Simulation summary

When a neutral Zr vacancy defect in Nb₃Ta₂Zr in P4/mmm, #123 (24 atoms per supercell) is calculated with HLE17, the DOS near E_F (about ±0.4 eV) is 1.492 states/eV per atom.
We ran SG4 on Cd incorporated on the In sublattice (site 3 of 5) in AlAsIn₅N₅ in P1, #1 (site fraction 1/10) and found that its DOS near E_F (about ±0.4 eV) is 0.071 states/eV per atom.
We ran HISS on Sb incorporated on the Te sublattice (site 2 of 2) in Pt₂SSe₂Te in Cm, #8 (25% Sb substitution) and found that its DOS near E_F (about ±0.4 eV) is 0.093 states/eV per atom.
When S₄V₃ in P6₃/m, #176 is calculated with r²SCAN, the DOS near E_F (about ±0.4 eV) is 0.506 states/eV per atom.
We ran SCAN+rVV10 on Br incorporated on the Te sublattice in As₂La₄SbTe in P2/m, #10 (site fraction 1/4) and found that its DOS near E_F (about ±0.4 eV) is 0.335 states/eV per atom.
When Ag₅Ba₆Pd in Cmmm, #65 is calculated with GGA-PBEsol, the DOS near E_F (about ±0.4 eV) is 0.760 states/eV per atom, the polycrystalline shear modulus in the Voigt-Reuss-Hill approximation is 13.26 GPa, the Young's modulus E in the Hill approximation is 34.59 GPa, the Poisson's ratio ν_H in the Hill approximation is 0.304, the longitudinal acoustic velocity (polycrystalline average) is 2.681 km/s and the transverse sound velocity v_t of the polycrystalline aggregate is 1.422 km/s.
When a neutral Y vacancy defect (next to 3 As and 3 S) in As₂PS₃Y₆ in P-1, #2 (36 atoms per supercell) is calculated with r²SCAN, the DOS near E_F (about ±0.4 eV) is 0.257 states/eV per atom.
When SrMg5 in P6/mmm is calculated with SCAN, the DOS near E_F (about ±0.4 eV) is 0.514 states/eV per atom.
We ran r²SCAN on a neutral N vacancy (4-fold site) in Ca5TaN4F2 in Amm2 (36-atom cell) and found that its DOS near E_F (about ±0.4 eV) is 0.150 states/eV per atom.
When Ru₆TaW in P4/mmm, #123 is calculated with GGA-PBEsol, the DOS near E_F (about ±0.4 eV) is 1.007 states/eV per atom.
When a neutral Ga vacancy defect (next to 6 Ga and 6 Ti) in CGaNbTi in P-6m2, #187 (32 atoms per supercell) is calculated with SG4, the DOS near E_F (about ±0.4 eV) is 0.418 states/eV per atom.
We ran GGA-PBEsol on a neutral Co vacancy defect (next to 8 Co and 4 Zn) in Co₃Zn in P4/mmm, #123 (32 atoms per supercell) and found that its DOS near E_F (about ±0.4 eV) is 1.030 states/eV per atom, its spin polarisation near the Fermi level is -56.49 %, its total spin moment m_s of the cell is 33.66 Bohr magnetons and its maximum site-projected spin moment is 1.715 Bohr magnetons.
We ran r²SCAN on Ge substituting for Al in PtPdAgAl in P4mm (1 in 8) and found that its DOS near E_F (about ±0.4 eV) is 0.263 states/eV per atom.
We ran r²SCAN on Ti2W5C3N4 in P3m1 and found that its DOS near E_F (about ±0.4 eV) is 0.356 states/eV per atom.
When Sb incorporated on the Ca sublattice in CaMoO₃ in Pnma, #62 (12.5% Sb substitution) is calculated with r²SCAN, the DOS near E_F (about ±0.4 eV) is 0.506 states/eV per atom.
We ran r²SCAN on a neutral Ag vacancy defect in AgCa₂Pd₃ in R-3m, #166 (24 atoms per supercell) and found that its DOS near E_F (about ±0.4 eV) is 0.410 states/eV per atom.